Relaxed structures from a DFT study of interstitial O near the interface of Al2SiO5 on GaN(0001)

They can include metastable forms and reference structures, such as a clean host or a free molecule. Learned potentials proposed many of the starting structures, and made any amorphous part.

A periodic cell (Al30Ga75H4N75O77Si15), relaxed in r2SCAN:
276
Lattice="11.4785 0 0 -0.4415 11.47 0 0.5053 -0.5656 23.5528" pbc="T T T"
N 3.61 0.907 0.014
N 0.513 1.633 0.045
N 2.745 3.94 0.086
N 8.106 5.506 0.076
N 7.221 8.559 0.121
N 9.401 10.848 0.08
Ga 8.466 0.666 0.548
Ga 5.407 1.485 0.494
Ga 3.692 7.534 0.541
Ga 5.891 9.794 0.534
Ga 7.603 3.706 0.583
Ga 4.559 4.504 0.569
Ga 1.458 5.269 0.62
Ga 9.895 5.964 0.582
Ga 6.745 6.822 0.637
Ga 0.582 8.305 0.606
Ga 2.832 10.533 0.57
Ga 2.277 2.173 0.689
Ga 10.741 2.971 0.669
Ga 8.903 9.053 0.656
Ga -0.319 11.351 0.703
N 8.483 0.659 2.511
N 5.409 1.437 2.476
N 7.619 3.716 2.538
N 4.533 4.482 2.544
N 9.849 6.017 2.543
N 3.634 7.547 2.525
N 0.568 8.306 2.539
N 5.847 9.876 2.532
N 2.763 10.6 2.534
N 2.311 2.177 2.612
N 10.718 2.961 2.604
N 1.449 5.279 2.569
N 6.74 6.771 2.606
N 8.981 9.078 2.608
N -0.327 11.362 2.622
Ga 6.719 0.167 3.178
Ga 3.66 0.905 3.191
Ga 8.933 2.443 3.183
Ga 5.848 3.214 3.173
Ga 2.774 3.982 3.19
Ga 11.164 4.754 3.213
Ga 8.068 5.506 3.188
Ga 4.965 6.27 3.175
Ga 1.897 7.049 3.216
Ga 10.283 7.797 3.214
Ga 7.175 8.58 3.159
Ga 4.096 9.331 3.172
Ga 1.013 10.091 3.216
Ga 9.37 10.863 3.219
Ga 0.552 1.677 3.255
N 6.726 0.175 5.14
N 8.937 2.451 5.139
N 5.842 3.22 5.133
N 8.066 5.51 5.146
N 4.95 6.28 5.134
N 7.168 8.585 5.137
N 4.076 9.34 5.14
N 3.639 0.919 5.153
N 0.549 1.683 5.199
N 2.753 3.98 5.152
N 11.155 4.749 5.16
N 1.874 7.055 5.166
N 10.281 7.813 5.165
N 0.995 10.104 5.168
N 9.377 10.88 5.168
Ga 11.583 -0.104 5.827
Ga 8.49 0.677 5.794
Ga 5.399 1.443 5.785
Ga 2.321 2.2 5.811
Ga 10.698 2.967 5.793
Ga 7.61 3.726 5.771
Ga 4.519 4.503 5.776
Ga 1.442 5.265 5.793
Ga 9.83 6.028 5.783
Ga 6.72 6.793 5.751
Ga 3.648 7.558 5.793
Ga 0.56 8.33 5.826
Ga 8.933 9.086 5.779
Ga 5.841 9.853 5.779
Ga 2.76 10.606 5.814
N 8.492 0.685 7.748
N 5.381 1.454 7.737
N 10.696 2.975 7.748
N 7.604 3.727 7.727
N 4.503 4.51 7.731
N 1.435 5.276 7.745
N 9.833 6.037 7.729
N 6.706 6.788 7.707
N 3.641 7.558 7.744
N 8.937 9.093 7.732
N 5.829 9.861 7.74
N 11.571 -0.099 7.793
N 2.303 2.203 7.783
N 0.563 8.355 7.785
N 2.743 10.611 7.781
Ga 8.05 5.531 8.313
Ga 7.167 8.569 8.343
Ga 6.715 0.186 8.356
Ga 3.634 0.918 8.41
Ga 0.521 1.692 8.4
Ga 8.934 2.467 8.386
Ga 5.823 3.245 8.361
Ga 2.751 4.005 8.394
Ga 11.152 4.76 8.367
Ga 4.949 6.282 8.4
Ga 1.884 7.059 8.4
Ga 10.265 7.828 8.375
Ga 4.068 9.326 8.416
Ga 9.349 10.867 8.417
Ga 0.988 10.135 8.478
N 8.064 5.546 10.244
N 6.696 0.217 10.297
N 5.808 3.268 10.308
N 11.16 4.764 10.324
N 1.878 7.069 10.339
N 10.276 7.828 10.319
N 7.162 8.558 10.271
N 3.621 0.918 10.382
N 0.491 1.696 10.371
N 8.937 2.488 10.357
N 2.732 4.012 10.366
N 4.938 6.27 10.37
N 4.061 9.306 10.371
N 9.303 10.877 10.386
N 0.97 10.176 10.501
Ga 5.384 1.474 10.927
Ga 2.274 2.211 10.892
Ga 7.589 3.796 10.865
Ga 9.818 6.05 10.861
Ga 6.721 6.791 10.9
Ga 5.845 9.858 10.868
Ga 8.433 0.706 10.98
Ga 10.689 3.013 10.988
Ga 4.495 4.513 11.035
Ga 1.428 5.311 10.973
Ga 0.55 8.333 10.963
Ga 8.891 9.052 11.031
Ga 11.467 -0.061 11.064
Ga 3.63 7.537 11.107
Ga 2.809 10.595 11.12
H 9.057 8.924 12.547
O 6.24 10 12.585
O 7.556 3.834 12.716
O 9.787 5.708 12.715
O 6.889 6.479 12.703
O 5.424 1.822 12.785
O 2.209 2.105 12.757
O 0.802 8.195 12.788
O 11.037 0.376 12.928
O 8.297 1.028 12.866
O 11.093 3.18 12.902
O 4.155 4.188 12.905
O 1.193 5.476 12.882
O 3.542 7.149 12.894
O 3.342 10.451 12.886
Al 7.077 2.248 13.414
Al 0.585 1.781 13.523
Al 11.136 4.863 13.493
Al 8.19 5.441 13.528
Al 3.846 2.253 13.607
Al 2.168 6.673 13.817
Al 9.461 0.166 13.955
Si 6.404 10.035 14.149
Si 0.493 8.847 14.231
Al 6.366 7.083 14.315
O 8.092 10.091 14.346
Si 4.299 4.779 14.437
O 1.285 10.252 14.386
Si 2.844 10.81 14.367
O 3.422 0.911 14.647
O 8.124 7.045 14.718
O 10.466 8.896 14.698
O 5.595 5.603 14.821
O 5.909 8.648 14.814
O 6.198 -0.194 14.906
O 8.836 4.469 14.854
O 7.058 2.482 15.072
O 4.089 3.278 15.131
O 2.993 5.557 15.102
O 1.199 7.588 15.103
Al 8.814 8.617 15.146
O 0.758 1.701 15.2
O 11.241 5.291 15.289
O 9.689 0.787 15.516
O 3.469 10.276 15.84
Si 9.828 4.725 16.025
Al 5.478 -0.248 16.513
Al 1.045 0.697 16.516
Al 0.228 6.754 16.46
Si 6.607 2.527 16.563
Al 3.535 2.421 16.744
O 5.245 1.592 16.813
O 10.188 3.318 16.794
O 1.859 3.527 16.827
O 8.627 8.981 16.84
O 0.758 10.47 16.87
Al 9.479 1.489 17.043
Al 2.871 5.07 16.978
O 9.708 5.979 17.054
O 6.504 3.985 17.206
O 2.65 0.941 17.28
O 6.443 10.528 17.389
Al 2.643 10.6 17.444
O 7.738 1.747 17.491
O 1.577 6.205 17.459
O 11.171 8.064 17.467
Al 0.356 3.145 17.572
O 4.001 6.552 17.675
O 11.395 1.343 17.828
O 3.963 3.841 17.841
Si 7.916 9.996 17.813
O 6.891 6.795 17.994
Si 0.351 9.379 18.02
O 9.305 -0.146 18.188
O 4.207 10.789 18.204
O 1.995 9.046 18.3
Al 8.533 6.284 18.375
Al 2.554 7.349 18.513
Al 5.523 4.048 18.643
Si 5.385 6.87 18.585
O 11.451 3.939 19.074
Al 5.569 10.044 19.102
Al 10.709 0.25 19.23
O 9.385 2.227 19.243
O 4.853 8.29 19.204
O 7.333 9.251 19.15
O 11.097 10.203 19.167
O 8.826 4.836 19.295
Al 7.617 1.729 19.351
O 6.314 2.853 19.65
Si 9.935 3.758 19.61
O 5.386 5.549 19.597
O 9.193 7.556 19.654
O 7.077 0.159 19.979
O 2.125 6.883 20.094
Al 7.873 8.43 20.664
O 10.747 0.819 20.969
O 5.433 10.007 21.039
O 1.781 -0.434 21.239
O 10.258 3.545 21.23
O 9.321 7.259 21.15
O 6.463 7.536 21.205
O 7.816 2.046 21.298
O 1.522 2.522 21.296
O 2.369 4.721 21.349
O 11.536 5.858 21.282
O 0.266 8.563 21.346
O 2.961 8.986 21.345
O 4.706 2.699 21.386
O 8.165 9.99 21.418
Si 6.352 2.972 21.495
O 6.828 4.51 21.517
Al 5.819 5.912 21.532
Si 2.608 6.333 21.512
O 4.191 6.692 21.511
Al 4.67 8.469 21.51
Si 6.791 10.845 21.475
Al 0.525 4.162 21.564
Al 0.915 0.946 21.741
Al 9.528 1.985 21.698
Al 3.128 3.195 21.793
Si 10.934 7.23 21.765
Si 1.544 9.538 21.77
H 4.072 0.341 22.546
H 8.513 4.942 22.61
H 9.857 10.236 22.613
N 7.193 -0.332 23.253
N 2.343 6.507 23.33
N 6.371 2.676 23.397
N 9.502 1.878 23.536
N 11.734 4.138 23.497
N 5.521 5.708 23.524
N 10.765 7.234 23.493
N 4.653 8.732 23.471
N 1.501 9.535 23.543

A periodic cell (Al30Ga75H4N75O77Si15, charge -1, net moment 1 μB), relaxed in r2SCAN:
276
Lattice="11.4785 0 0 -0.4415 11.47 0 0.5053 -0.5656 23.5528" pbc="T T T"
N 3.588 0.892 0.036
N 7.228 8.59 0.004
N 2.712 3.938 0.076
N 8.065 5.537 0.084
N 10.281 7.818 0.077
N 1.023 10.063 0.074
N 9.375 10.851 0.061
Ga 8.459 0.711 0.491
Ga 5.374 1.489 0.497
Ga 2.209 2.16 0.642
Ga 10.716 2.959 0.598
Ga 7.558 3.719 0.562
Ga 4.515 4.486 0.559
Ga 1.416 5.259 0.609
Ga 9.873 5.969 0.609
Ga 6.697 6.818 0.61
Ga 3.627 7.485 0.567
Ga 5.86 9.818 0.567
Ga 2.818 10.54 0.634
Ga 0.585 8.278 0.681
Ga 8.927 9.064 0.695
Ga -0.321 11.382 0.651
N 8.465 0.669 2.481
N 5.391 1.433 2.484
N 7.588 3.732 2.531
N 4.51 4.484 2.545
N 5.845 9.865 2.532
N 2.289 2.174 2.59
N 10.696 2.959 2.574
N 1.427 5.276 2.573
N 9.821 6.02 2.572
N 6.719 6.801 2.575
N 3.614 7.54 2.551
N 0.559 8.306 2.61
N 8.942 9.084 2.622
N 2.759 10.601 2.579
N -0.344 11.36 2.598
Ga 8.916 2.456 3.15
Ga 6.712 0.176 3.165
Ga 3.637 0.919 3.191
Ga 0.527 1.681 3.225
Ga 5.827 3.216 3.163
Ga 2.748 3.975 3.173
Ga 11.142 4.743 3.197
Ga 8.041 5.515 3.178
Ga 4.948 6.268 3.171
Ga 1.88 7.035 3.241
Ga 10.264 7.798 3.224
Ga 7.157 8.581 3.199
Ga 4.081 9.321 3.184
Ga 0.992 10.101 3.226
Ga 9.355 10.884 3.2
N 6.714 0.174 5.131
N 8.922 2.457 5.118
N 5.827 3.222 5.126
N 2.74 3.979 5.144
N 8.043 5.521 5.14
N 4.945 6.282 5.133
N 4.07 9.34 5.148
N 3.626 0.924 5.154
N 0.537 1.686 5.181
N 11.142 4.752 5.152
N 1.867 7.052 5.188
N 10.262 7.821 5.175
N 7.154 8.587 5.153
N 0.984 10.112 5.179
N 9.364 10.884 5.155
Ga 11.572 -0.095 5.817
Ga 8.48 0.685 5.777
Ga 5.385 1.447 5.776
Ga 2.306 2.202 5.803
Ga 10.686 2.969 5.771
Ga 7.596 3.729 5.752
Ga 4.504 4.502 5.766
Ga 1.429 5.259 5.791
Ga 9.816 6.028 5.77
Ga 6.705 6.796 5.765
Ga 3.642 7.559 5.8
Ga 0.55 8.335 5.821
Ga 8.921 9.096 5.785
Ga 5.828 9.858 5.786
Ga 2.751 10.611 5.814
N 8.487 0.69 7.731
N 5.371 1.458 7.726
N 10.695 2.978 7.726
N 7.594 3.734 7.709
N 4.496 4.514 7.721
N 1.433 5.274 7.743
N 9.825 6.037 7.717
N 6.697 6.803 7.717
N 3.641 7.564 7.749
N 8.923 9.098 7.738
N 5.823 9.864 7.74
N 11.566 -0.092 7.783
N 2.301 2.205 7.777
N 0.559 8.359 7.778
N 2.744 10.612 7.782
Ga 6.707 0.191 8.337
Ga 5.815 3.249 8.349
Ga 8.04 5.536 8.297
Ga 3.627 0.918 8.413
Ga 0.518 1.699 8.39
Ga 8.933 2.477 8.357
Ga 2.75 4.004 8.394
Ga 11.148 4.759 8.354
Ga 4.942 6.282 8.403
Ga 1.881 7.062 8.389
Ga 10.262 7.829 8.357
Ga 7.154 8.583 8.369
Ga 4.069 9.331 8.432
Ga 9.347 10.873 8.407
Ga 0.985 10.141 8.47
N 8.052 5.556 10.223
N 6.691 0.22 10.262
N 8.945 2.503 10.317
N 5.805 3.271 10.294
N 11.164 4.766 10.311
N 1.884 7.073 10.324
N 10.281 7.825 10.293
N 7.15 8.578 10.311
N 3.618 0.912 10.387
N 0.497 1.705 10.353
N 2.741 4.012 10.366
N 4.936 6.267 10.365
N 4.074 9.31 10.386
N 9.307 10.88 10.374
N 0.971 10.182 10.482
Ga 7.591 3.798 10.831
Ga 9.809 6.049 10.827
Ga 8.426 0.721 10.921
Ga 5.387 1.472 10.914
Ga 2.275 2.212 10.905
Ga 6.713 6.793 10.903
Ga 0.553 8.338 10.942
Ga 5.846 9.887 10.927
Ga 11.478 -0.05 11.049
Ga 10.695 3.012 10.982
Ga 1.436 5.315 10.954
Ga 8.911 9.052 11.019
Ga 4.501 4.513 11.053
Ga 3.632 7.538 11.106
Ga 2.806 10.586 11.143
H 9.098 8.861 12.522
O 6.126 10.28 12.643
O 7.555 3.845 12.678
O 9.746 5.677 12.666
O 6.857 6.468 12.703
O 0.84 8.222 12.747
O 8.288 1.077 12.771
O 5.433 1.821 12.759
O 2.215 2.121 12.762
O 11.067 0.394 12.893
O 11.1 3.188 12.888
O 4.184 4.187 12.929
O 1.21 5.476 12.861
O 3.577 7.11 12.88
O 3.297 10.349 12.905
Al 7.083 2.269 13.377
Al 11.129 4.887 13.427
Al 8.159 5.435 13.493
Al 0.596 1.791 13.566
Al 3.862 2.235 13.609
Al 2.236 6.608 13.825
Al 9.468 0.265 13.855
Si 0.57 8.806 14.217
Si 6.49 10.09 14.169
O 8.195 10.136 14.183
Al 6.387 7.091 14.332
Si 2.862 10.773 14.399
Si 4.34 4.744 14.477
O 1.309 10.209 14.47
O 3.5 0.863 14.588
O 8.14 7.121 14.675
O 5.941 8.681 14.718
O 10.55 8.7 14.7
O 8.652 4.515 14.913
O 5.609 5.613 14.852
O 6.97 2.476 15.027
O 4.12 3.237 15.139
O 3.018 5.516 15.129
O 11.052 5.47 15.127
O 1.319 7.558 15.071
Al 8.869 8.685 15.093
O 6.462 -0.252 15.19
O 9.612 1.192 15.243
O 0.824 1.699 15.22
O 3.53 10.29 15.882
Si 9.689 4.969 15.983
Al 0.147 6.844 16.324
Si 6.711 2.453 16.563
Al 5.584 -0.348 16.679
Al 1.031 0.993 16.75
O 8.731 9.368 16.659
Al 9.636 1.854 16.793
Al 3.63 2.491 16.803
O 10.271 3.673 16.848
O 5.353 1.554 16.905
O 9.579 6.27 16.941
O 1.93 3.447 17.006
Al 2.833 5.136 17.022
O 0.768 10.674 16.98
O 6.698 3.912 17.22
O 2.747 1.046 17.266
O 1.122 5.725 17.284
O 7.916 1.661 17.416
O 11.344 8.143 17.385
Al 2.608 10.756 17.419
O 11.028 1.287 17.722
O 4.115 3.985 17.744
Al 0.45 4.083 17.655
O 3.748 6.655 17.724
O 6.648 6.816 17.653
O 6.48 10.097 17.84
Si 0.392 9.465 18.03
Si 8.125 9.754 18.078
O 4.174 10.853 18.243
Al 8.369 6.738 18.257
Si 5.275 6.842 18.446
O 2.051 9.239 18.362
Al 5.666 4.047 18.605
O 9.133 -0.313 18.742
Al 2.945 7.86 18.945
O 8.29 8.374 18.972
Al 10.793 0.206 19.248
O 4.742 8.271 19.188
O 11.004 10.03 19.215
Al 7.679 1.593 19.309
O 11.346 4.168 19.307
O 8.817 5.315 19.268
Al 5.383 10.151 19.268
O 9.179 2.585 19.411
O 5.411 5.585 19.511
O 1.085 0.775 19.58
O 6.313 2.748 19.603
Si 9.744 4.088 19.699
O 6.868 0.105 20.028
O 2.055 6.877 19.986
O 10.548 0.85 21.035
O 5.319 9.926 21.107
O 10.073 3.814 21.337
O 2.356 4.711 21.287
O 9.401 7.271 21.317
O 6.329 7.472 21.313
O 2.925 8.897 21.305
O 7.98 9.859 21.345
O 1.886 -0.448 21.442
Al 0.865 0.951 21.449
O 7.7 1.91 21.35
O 1.407 2.613 21.377
O 4.63 2.624 21.354
Si 6.28 2.882 21.435
Al 0.453 4.203 21.517
O 6.7 4.445 21.46
Al 5.664 5.834 21.499
O 0.34 6.024 21.501
Si 2.385 6.324 21.479
O 4.045 6.641 21.487
O 0.251 8.615 21.474
Si 6.697 10.795 21.499
Al 9.442 2.111 21.613
Al 7.927 8.132 21.615
Al 4.625 8.376 21.661
Al 3.061 3.191 21.777
Si 10.884 7.292 21.876
Si 1.555 9.508 21.864
H 4.023 0.303 22.57
H 8.545 4.97 22.615
H 9.873 10.25 22.591
N 7.15 -0.365 23.273
N 6.318 2.668 23.4
N 2.324 6.491 23.379
N 0.979 1.07 23.511
N 9.445 1.932 23.5
N 11.688 4.154 23.505
N 5.478 5.696 23.52
N 4.621 8.704 23.548

A periodic cell (Al30Ga75H4N75O77Si15, net moment 2 μB), relaxed in r2SCAN:
276
Lattice="11.4785 0 0 -0.4415 11.47 0 0.5053 -0.5656 23.5528" pbc="T T T"
N 3.59 0.869 0.032
N 8.942 2.465 0.007
N 7.225 8.568 0.011
N 4.114 9.242 -0.001
N 2.715 3.914 0.066
N 8.068 5.51 0.075
N 10.279 7.792 0.072
N 1.021 10.039 0.078
N 9.374 10.827 0.068
Ga 8.455 0.67 0.524
Ga 5.376 1.469 0.492
Ga 4.524 4.456 0.54
Ga 2.214 2.139 0.641
Ga 10.733 2.938 0.624
Ga 7.554 3.705 0.58
Ga 1.409 5.233 0.594
Ga 9.874 5.946 0.606
Ga 6.699 6.793 0.612
Ga 3.626 7.456 0.568
Ga 5.854 9.79 0.579
Ga 2.817 10.517 0.638
Ga 0.581 8.254 0.682
Ga 8.929 9.038 0.7
Ga -0.32 11.359 0.658
N 8.463 0.65 2.499
N 5.392 1.421 2.479
N 7.586 3.719 2.54
N 4.514 4.466 2.53
N 3.613 7.522 2.549
N 5.843 9.851 2.538
N 2.289 2.159 2.588
N 10.7 2.945 2.587
N 1.424 5.261 2.562
N 9.821 6.003 2.569
N 6.719 6.786 2.575
N 0.558 8.291 2.61
N 8.942 9.068 2.626
N 2.758 10.587 2.582
N -0.345 11.347 2.603
Ga 6.707 0.162 3.175
Ga 3.638 0.906 3.192
Ga 0.531 1.665 3.235
Ga 8.915 2.442 3.158
Ga 5.824 3.201 3.169
Ga 2.748 3.963 3.165
Ga 11.143 4.732 3.204
Ga 8.042 5.504 3.183
Ga 4.948 6.25 3.167
Ga 1.878 7.019 3.238
Ga 10.264 7.783 3.227
Ga 7.156 8.568 3.203
Ga 4.079 9.305 3.188
Ga 0.992 10.087 3.229
Ga 9.357 10.867 3.211
N 6.711 0.17 5.138
N 8.921 2.453 5.126
N 5.825 3.216 5.13
N 2.739 3.975 5.139
N 8.043 5.517 5.145
N 4.943 6.277 5.131
N 3.625 0.919 5.157
N 0.536 1.68 5.19
N 11.14 4.748 5.158
N 1.866 7.047 5.187
N 10.261 7.817 5.178
N 7.152 8.585 5.157
N 4.068 9.337 5.152
N 0.983 10.108 5.184
N 9.364 10.879 5.166
Ga 11.571 -0.1 5.826
Ga 8.478 0.68 5.784
Ga 5.383 1.442 5.781
Ga 2.306 2.2 5.803
Ga 10.685 2.965 5.777
Ga 7.594 3.726 5.756
Ga 4.502 4.499 5.765
Ga 1.429 5.256 5.789
Ga 9.815 6.026 5.774
Ga 6.704 6.793 5.764
Ga 3.64 7.556 5.8
Ga 0.548 8.331 5.823
Ga 8.92 9.091 5.79
Ga 5.826 9.856 5.793
Ga 2.749 10.608 5.817
N 8.484 0.695 7.74
N 5.369 1.462 7.734
N 10.691 2.983 7.736
N 7.593 3.738 7.715
N 4.495 4.52 7.722
N 1.431 5.281 7.743
N 9.825 6.047 7.724
N 6.697 6.811 7.716
N 8.922 9.105 7.746
N 11.563 -0.088 7.797
N 2.296 2.211 7.781
N 3.641 7.574 7.752
N 0.557 8.366 7.784
N 5.821 9.873 7.751
N 2.742 10.619 7.791
Ga 5.813 3.253 8.347
Ga 8.038 5.544 8.294
Ga 6.707 0.199 8.35
Ga 3.624 0.928 8.414
Ga 0.515 1.706 8.393
Ga 8.928 2.481 8.364
Ga 2.747 4.011 8.386
Ga 11.146 4.767 8.351
Ga 4.943 6.29 8.395
Ga 1.881 7.069 8.385
Ga 10.261 7.84 8.365
Ga 7.153 8.59 8.37
Ga 4.068 9.341 8.439
Ga 9.341 10.88 8.416
Ga 0.985 10.146 8.475
N 8.05 5.572 10.222
N 6.694 0.241 10.283
N 8.937 2.514 10.332
N 5.802 3.28 10.296
N 11.161 4.783 10.312
N 1.886 7.088 10.323
N 10.281 7.847 10.31
N 7.148 8.595 10.312
N 3.611 0.937 10.395
N 0.49 1.72 10.37
N 2.736 4.027 10.361
N 4.941 6.283 10.358
N 4.072 9.335 10.405
N 9.3 10.896 10.389
N 0.972 10.197 10.501
Ga 7.583 3.817 10.825
Ga 9.806 6.068 10.82
Ga 5.38 1.488 10.919
Ga 2.27 2.236 10.897
Ga 1.435 5.331 10.944
Ga 6.713 6.811 10.901
Ga 0.559 8.349 10.95
Ga 5.85 9.902 10.935
Ga 11.47 -0.041 11.042
Ga 8.427 0.735 10.955
Ga 10.684 3.036 10.973
Ga 4.499 4.531 11.03
Ga 8.902 9.067 11.036
Ga 3.639 7.552 11.093
Ga 2.807 10.616 11.152
H 9.065 8.9 12.546
O 6.195 10.298 12.642
O 7.526 3.88 12.676
O 9.745 5.706 12.661
O 6.883 6.52 12.706
O 8.323 1.132 12.826
O 5.42 1.829 12.782
O 2.192 2.175 12.778
O 0.896 8.234 12.759
O 11.051 0.427 12.91
O 11.086 3.22 12.903
O 4.188 4.215 12.905
O 1.214 5.501 12.855
O 3.601 7.145 12.873
O 3.333 10.525 12.928
Al 7.07 2.307 13.372
Al 11.128 4.929 13.421
Al 0.578 1.823 13.513
Al 8.158 5.462 13.481
Al 3.857 2.289 13.605
Al 2.235 6.664 13.789
Al 9.495 0.325 13.912
Si 0.585 8.845 14.216
Si 6.503 10.13 14.182
Al 6.417 7.141 14.337
O 8.214 10.225 14.251
Si 4.363 4.796 14.442
O 1.308 10.262 14.449
Si 2.839 10.869 14.419
O 3.345 0.984 14.658
O 8.162 7.183 14.692
O 5.957 8.724 14.736
O 10.56 8.779 14.671
O 5.634 5.654 14.831
O 8.663 4.547 14.896
O 7.077 2.431 15.033
O 4.176 3.288 15.116
O 11.06 5.513 15.124
O 3.035 5.553 15.094
O 1.34 7.601 15.074
Al 8.895 8.738 15.128
O 6.433 -0.221 15.19
O 0.529 1.583 15.228
O 9.756 1.26 15.401
O 3.513 10.362 15.88
Si 9.689 5.005 15.974
Al 0.212 6.837 16.308
Si 6.675 2.409 16.542
Al 5.579 -0.349 16.693
Al 3.6 2.467 16.733
O 8.776 9.457 16.685
Al 0.98 0.94 16.799
O 5.29 1.543 16.845
O 1.905 3.424 16.819
O 10.306 3.706 16.816
O 9.551 6.279 16.946
Al 2.869 5.135 16.963
O 0.746 10.64 16.984
Al 9.588 1.968 17.106
O 6.661 3.864 17.202
O 2.689 1.048 17.272
O 1.176 5.72 17.272
O 7.818 1.534 17.381
O 11.342 8.108 17.37
Al 2.591 10.757 17.445
Al 0.489 4.086 17.601
O 4.06 3.943 17.737
O 3.762 6.641 17.702
O 6.658 6.805 17.663
O 11.055 1.274 17.805
O 6.477 10.11 17.858
Si 0.376 9.424 18.035
Si 8.127 9.78 18.102
Al 8.374 6.738 18.273
O 4.163 10.851 18.253
Si 5.28 6.824 18.444
O 2.04 9.219 18.363
Al 5.627 4.006 18.591
O 9.11 -0.271 18.796
Al 2.943 7.833 18.937
O 9.185 2.626 19.034
O 8.289 8.386 18.962
O 4.736 8.254 19.18
O 10.951 9.962 19.203
Al 10.809 0.151 19.299
Al 7.694 1.55 19.311
O 11.382 4.148 19.251
O 8.849 5.315 19.271
Al 5.368 10.136 19.283
O 5.396 5.551 19.493
O 1.114 0.686 19.605
O 6.317 2.72 19.581
Si 9.77 4.056 19.608
O 2.05 6.856 19.982
O 6.84 0.102 20.075
O 10.558 0.847 21.038
O 5.31 9.89 21.114
O 7.804 1.971 21.242
O 10.075 3.696 21.229
O 4.652 2.662 21.332
O 2.346 4.694 21.278
O 9.388 7.256 21.314
O 6.326 7.449 21.307
O 2.922 8.862 21.313
O 7.976 9.83 21.344
O 1.878 -0.486 21.445
O 1.426 2.587 21.36
Si 6.311 2.887 21.396
O 6.733 4.445 21.436
Al 0.886 0.932 21.466
Al 0.457 4.17 21.486
Al 5.67 5.81 21.493
O 0.299 5.979 21.477
Si 2.393 6.305 21.472
O 4.048 6.611 21.479
O 0.25 8.579 21.472
Si 6.687 10.75 21.514
Al 7.918 8.106 21.631
Al 9.483 2.063 21.727
Al 4.622 8.343 21.669
Al 3.072 3.182 21.766
Si 10.872 7.258 21.869
Si 1.551 9.469 21.872
H 4.023 0.274 22.565
H 8.529 4.943 22.606
H 9.866 10.227 22.599
N 7.153 -0.386 23.275
N 6.343 2.636 23.359
N 2.318 6.468 23.368
N 0.981 1.048 23.509
N 11.676 4.121 23.48
N 5.481 5.669 23.51
